Computed values

With GGA-PBEsol, we obtain for tetragonal AsSc2 [P4/nmm, no. 129] a formation energy of -1.04 eV per atom.
With GGA-PBEsol, we obtain for vacancy-ordered double perovskite cesium zirconium bromide [Fm-3m, no. 225] a formation energy of -1.83 eV per atom. As measured, it has a formation enthalpy of -1665 kJ/mol (298 K).
Calculations on Zr4GaSi [I422] with r²SCAN yield a formation energy of -0.69 eV per atom.
With GGA-PBEsol, we obtain for orthorhombic Cd3PbSe2Te2 [Amm2, no. 38] a formation energy of -0.40 eV per atom.
With MACE-MPA-0 (machine-learned potential), we obtain for tetragonal Ru2Si3 (ruthenium sesquisilicide) [I4/mmm, no. 139] a formation energy of -0.46 eV per atom.
With RPA@r²SCAN, we obtain for cubic CrV [Pm-3m, no. 221] a formation energy of -0.07 eV per atom.
Calculations on tetragonal Ag2AuSc [I4/mmm, no. 139] with optB88-vdW yield a formation energy of -0.40 eV per atom.
Calculations on tetragonal La6O2Sn3 [I4/mmm, no. 139] with TM yield a formation energy of -1.61 eV per atom.